Calculated properties

When a Zn_Al-Ge_Al pair in α-alumina (space group R-3c, No. 167) (charge -1, spin 1/2, about C3 symmetry, nucleus: Zn with 6 O at 1.93 to 2.22 Å, part of the defect, 2.8 Å from the atom with the most spin) is calculated with HSE06 (remark: this charge is never the stable one), the ⁶⁷Zn quadrupolar coupling constant C_Q is 20.7 MHz, the EFG asymmetry (V_xx − V_yy)/V_zz is 0.00 and the local spin population from Voronoi analysis is -0.001 electrons.
We ran r²SCAN on an O_i-Al_Si pair in 4H-silicon carbide (space group P6_3mc, No. 186) (charge-state-specific ground-state geometry) (remark: not checked against measurements) and found that its relaxation volume for q = -1, E_F at the VBM is 13.8 Å^3, its charge-state -1 relaxation volume, Fermi level pinned to the conduction band edge is 13.5 Å^3, its biaxial strain coefficient of the formation energy ((001) plane, tensile strain positive) in charge state -1, Fermi energy at the valence-band maximum is -438 meV/%, its strain derivative of the defect formation energy for uniaxial stress along [100] (tensile strain positive), charge state -1, E_F at the VBM, minimum over defect orientations is -246 meV/% and its max. dE_f/dε over orientations (uniaxial stress ∥ [100], tensile ε > 0, q = -1, E_F = E_VBM) is -35 meV/%.
We ran r²SCAN on an Y_Hf-Si_Hf pair in ferroelectric orthorhombic hafnium oxide (charge-state-specific ground-state geometry) (remark: the pair may not be bound; not checked against measurements) and found that its transition level (1−/3−) above E_v is 4.44 eV, its pressure coefficient of the (-1/-3) charge transition level with respect to the valence band edge is 21 meV/GPa and its pressure coefficient of the energy separation from the (-1/-3) level up to the CBM is -9 meV/GPa.
When the gas-phase dissociative ionization e⁻ + Pt(OH)(dmap) → Pt(dmap) + OH⁺ + 2 e⁻ (dmap: 1-dimethylamino-2-propoxo) is calculated with ωB97M-V//ωB97X-D3(BJ) (remark: not checked against measurements), the thermochemical threshold at 0 K is 16.92 eV.
We ran r²SCAN on a substrate-free layer, 3.11 nm thick, parallel to the (110) plane of copper dialuminide (space group I4/mcm, No. 140) (29 atomic layers, Al termination on both faces, as-cut d_12 = 1.35 Å to the subsurface Al layer, ordered H overlayer on the top face, coverage 4.9 atoms nm⁻², T = 300 K, I ∥ [001]) (remark: not checked against measurements) and found that its ballistic conductance per unit width at E − E_F = -0.2 eV is 28.0 G₀/nm, its ballistic conductance per unit width at E − E_F = -0.1 eV is 29.7 G₀/nm, its ballistic conductance per unit width at E − E_F = +0.1 eV is 28.8 G₀/nm and its ballistic conductance per unit width at E − E_F = +0.2 eV is 28.6 G₀/nm.
We ran optB88-vdW//rev-vdW-DF2 on H loss from adsorbed H2O to give OH* and H* on Mo(321) after preadsorption of 2.4 C5H5 per nm² (A = 1.67 nm²) (remark: the same calculation in rev-vdW-DF2 missed its lab check on clean surfaces' barriers; the layer rearranges into a lower form than its reference; the layer has a lower arrangement that the search missed) and found that its activation barrier for the back reaction starting from separately adsorbed products is 2.12 eV.
When oxygen-assisted abstraction Ir(CH2CHCH2)(CO)3* + O* → Ir(CO)3* + CH2CH(CH2)O* on Ir(111) precovered with 7.4 O per nm² (A = 1.61 nm²) is calculated with RPBE//rev-vdW-DF2 (remark: a ligand is bound by another atom than usual; an adsorbed state may be short-lived; the barrier may be far too high, as the path may not begin at the reactant's lowest pose; a lower path, on which other bonds change too, may exist; the barrier may be too low, as DFT didn't follow the whole path; a lower path may have been missed), the E_act vs. separately adsorbed reactants is 3.04 eV.
When a CH2 adsorbate on Si-terminated CoSi2(111) bearing 2.7 Co atoms nm⁻² (A = 1.12 nm²) is calculated with rev-vdW-DF2, the q_Bader(ads) is -0.88 e, the work-function difference between the surface with and without the adsorbate is -0.10 eV and the highest harmonic wavenumber of the adsorbate is 3036 1/cm.
We ran optB88-vdW//rev-vdW-DF2 on the reaction NbCl5* → NbCl4* + Cl* on Si-terminated NbSi2(10-12) precovered with 7.8 Cl per nm² (1.53 nm² cell) (remark: the same calculation in rev-vdW-DF2 missed its lab check on clean surfaces' barriers; the layer has a lower arrangement that the search missed; the saddle has no imaginary mode on a rigid slab; the surface itself rearranges; the layer rearranges into a higher form than its reference, and a lower one may exist; it binds differently on the clean surface) and found that its change in transition-state energy from the clean surface, with both energies relative to the gas is 4.17 eV.
When an Al atom (bonded to 3 N at 1.85 to 1.88 Å; 2.0 Å from the defect's centre; 3.4 Å into the Al0.25Ga0.75N from the interface at the Ga face (0001) of Al0.25Ga0.75N) at an N vacancy (charge +1; 4.0 Å into the Al0.25Ga0.75N from the interface at the Ga face (0001) of Al0.25Ga0.75N) in a stack of Al2O3-covered Al0.25Ga0.75N(0001) is calculated with r2SCAN ΔSCF on HSE06 geometries (remark: atoms' shifts narrowly missed their lab check; one small model of the interface; the glass has partly ordered; the frozen core made Al's shifts 12% off in test molecules), the Al 2p BE shift (reference: mean line position inside defect-free Al0.25Ga0.75N) is 0.76 eV.
When an O_i-H_i pair in monoclinic gallium oxide (net spin moment: 1 μB for charge 0, 0 μB for charge -1, metastable defect configuration for charge -1) is calculated with HISS (remark: one charge is never the lowest (negative U); such values missed their lab check), the structural relaxation energy of the q = 0 state from the atomic positions of the q = -1 state is 1.99 eV, the HR factor, q = 0, starting at the q = -1 geometry is 57, the effective mode energy in charge state 0, one-dimensional 0/-1 configuration coordinate is 32 meV, the structural relaxation energy of the q = -1 state from the atomic positions of the q = 0 state is 2.26 eV, the HR factor, q = -1, starting at the q = 0 geometry is 56 and the effective mode energy in charge state -1, one-dimensional 0/-1 configuration coordinate is 38 meV.
When a shorted FeCAP made of (001)-oriented Pca21 Hf0.5Zr0.5O2 and (111)-oriented, tantalum-terminated TaN electrodes (8 cation planes thick, ordered alloy, rock-salt TaN strained to fit the film, abrupt single-domain model, polarization counted from cubic fluorite, with 1 O removed for each outermost cation at its top interface, at the bottom electrode) is calculated with r2SCAN+rVV10 (remark: this method missed its lab check; an electrode reconstructed; includes any change in the interface's bonding), the electron barrier change ΔΦ_n upon polarization switching (away from the electrode minus toward it) is -0.91 eV and the effective screening length is -0.076 Å.
When the reaction H2* → 2 H* on Si-terminated IrSi(011) (axes b < a < c) precovered with 7.6 Si per nm² (A = 1.57 nm²) is calculated with harmonic transition-state theory on r2SCAN+rVV10//rev-vdW-DF2 (remark: the same calculation in rev-vdW-DF2 missed its lab check on clean surfaces' barriers), the base-10 logarithm of the forward reaction rate constant in s⁻¹ at 200 °C is 7.9, the base-10 logarithm of the forward reaction rate constant in s⁻¹ at 300 °C is 8.2, the base-10 logarithm of the forward reaction rate constant in s⁻¹ at 400 °C is 8.4, the log10 of the backward rate constant in site⁻¹ s⁻¹ at 300 °C and unit coverages is 0.8 and the base-10 logarithm of the reactive sticking coefficient at 300 °C is -3.3.
When a Ga atom (neighbours O at 1.83, 1.86 and 2.02 Å; H at 1.95 Å; nearest metal Ga at 2.59 Å; 1.85 Å from the defect) with the most spin in its sphere at an O vacancy holding one H (charge 0; as H on metal; the missing O was bonded to 3 Ga; nearest metals Ga at 1.8 Å, Ga at 1.9 Å, Ga at 2.5 Å, Ga at 3.0 Å and Zn at 3.0 Å) in amorphous gallium-zinc oxide (5:1 Ga:Zn) is calculated with r²SCAN (remark: a learned potential made the glass; this form is never the stable one in HSE06), the s-orbital spin population in the atom's PAW sphere is 0.077 electrons, the p component of the local spin magnetization in the PAW sphere is 0.098 electrons and the d component of the site-projected spin magnetisation (PAW sphere) is 0.013 electrons.
When an O atom (bonded to 2 Ga and 1 Zn; 3.30 Å from the defect) at interstitial H (charge +1; as a hydroxyl; nearest metals Zn at 2.4 Å, Ga at 2.5 Å, Zn at 2.6 Å, Ga at 2.6 Å and Zn at 2.8 Å) in amorphous gallium-zinc oxide (1:5 Ga:Zn) is calculated with HSE06 on r2SCAN geometries (remark: such values missed their lab check; a learned potential made the glass), the oxygen-17 quadrupolar coupling C_Q is 5.69 MHz.
When the aqueous-phase oxidation of Si(OH)2F-GeH3 (a cluster representing SiGe) at the Si-Ge bond by the HO2⁻ ion (with 3 extra water molecules treated explicitly, 1 mol L⁻¹ etchant, oxidation via a multistep mechanism) is calculated with B3LYP-D4/C-PCM (remark: this method missed its lab check; the vibrations don't confirm a saddle; ωB97M-V's barriers for Ge and SiGe are far above those from measured etch rates), the Gibbs free energy increase at 25 °C between the two points that define the ωB97M-V barrier is 36.4 kJ/mol.
When a C atom (in a molecule with no bond to the surface; bonded to 3 H and C; one of 3 alike) of intact adsorbed GaEt3 on clean Rh(111) surface (coverage 1.01 × 10¹⁴ cm⁻²) is calculated with r2SCAN ΔSCF on r2SCAN+rVV10 geometries (remark: not checked against measurements; at best metastable, as a reacted form is lower; a charge-transfer final state, so the main line may lie higher), the ΔBE (C 1s, adsorbate-free surface WF added) vs. C bonded to 3 H and C in TEGa gas is -0.77 eV and the final-state (screening) part of the C 1s shift (relative to C bonded to 3 H and C in gaseous GaEt3, after adding the adsorbate-free surface's work function) is -2.13 eV.
When the reaction Ti(N(CH3)2)Cl* → Ti(N(CH3)2)* + Cl* on Si/Ti-terminated Ti5Si3(0001) is calculated with harmonic transition-state theory on r2SCAN+rVV10//rev-vdW-DF2 (remark: the same calculation in rev-vdW-DF2 missed its lab check on barriers; run without spin, with rev-vdW-DF2's change with spin added; the program warned about an electronic state), the base-10 logarithm of the forward reaction rate constant in s⁻¹ at 200 °C is 7.8, the base-10 logarithm of the forward reaction rate constant in s⁻¹ at 300 °C is 8.7, the base-10 logarithm of the forward reaction rate constant in s⁻¹ at 400 °C is 9.2 and the log10 of the backward rate constant in site⁻¹ s⁻¹ at 300 °C and unit coverages is 5.9.
When an N vacancy near the interface of Si3N4 on the polar faces of Al0.25Ga0.75N (5.8 Å into the Al0.25Ga0.75N from interface 2, the N face, (000-1), of Al0.25Ga0.75N against Si3N4, total charge +2, reaction: H in the N vacancy → the vacancy + H on a nearby anion) is calculated with r2SCAN + transition-state theory with a kT/h prefactor (remark: one path at one site in one model; not checked against measurements), the order of magnitude, log10(k/s⁻¹), of the forward rate with zero-point vibrational energy correction at 125 °C is -14.2 and the order of magnitude, log10(k/s⁻¹), of the forward rate with zero-point vibrational energy correction at 400 °C is -2.9.
We ran r2SCAN on r2SCAN+rVV10 geometries on an N atom (bonded to N and O, and to 2 W of the surface) of intact adsorbed N2O on bare W(110) (coverage 0.88 per nm²) (remark: at best metastable, as a reacted form is lower) and found that its Bader charge on N in the ground state is -0.30 e, its Q_Bader of N (final state, incl. core-hole charge) is -0.48 e and its increase in the adsorbate's Bader electron population with the core hole (an overestimate of the charge transfer) is 0.88.
When one palladium atom adsorbed on a 1T-phase ZrS2 monolayer is calculated with transition-state theory on HSE06//r2SCAN+rVV10 with r2SCAN+rVV10's prefactor (remark: the same calculation in r2SCAN+rVV10 missed its lab check on barriers), the site-to-site jump frequency per path along the easiest direction at 25 °C is 6.7 s⁻¹, the site-to-site jump frequency per path along the easiest direction at 100 °C is 1500 s⁻¹, the site-to-site jump frequency per path along the easiest direction at 250 °C is 690000 s⁻¹ and the site-to-site jump frequency per path along the easiest direction at 400 °C is 2.1e+07 s⁻¹.
We ran HSE06-D3(BJ)//r2SCAN+rVV10 with a ωB97M-V cluster correction on the reaction Ge2H6(g) → GeH3* + GeH3* (dissociative adsorption) at the two atoms of one dimer (bare Si and bare Si) on hydrogen-covered Si0.75Ge0.25 (001) surface with 2×1 periodicity, apart from the reaction site (surface supercell of 2.41 nm²) (remark: not checked against measurements; one random arrangement of the alloy; other bonds change too; the product isn't quite the equation's) and found that its reaction energy from separated reactants to product is -1.41 eV.
When a silicon monovacancy near the interface of Si3N4 with the (001) face of silicon (Si side of interface 1, 2.5 Å in, site bound to 4 Si) is calculated with HSE06 (remark: one site in one model; its rebonding leaves an atom further out short of a bond), the net spin moment, q = 0 is 0.00 μ_B and the closest Si–Si distance across the vacancy at charge 0 is 2.52 Å.
We ran r2SCAN+rVV10 on an unsupported (100) slab of rutile TiO2 (space group P42/mnm) containing 6 cation layers (2×2 supercell, 5 HF adsorbed on each surface per 54 Å² cell) (remark: the same calculation in HSE06 missed its lab check; some molecules are loosely bound and turn easily; sensitive to the arrangement of H; the k-mesh can miss a band edge) and found that its IE from the bulk valence band edge (two-face mean) is 7.17 eV.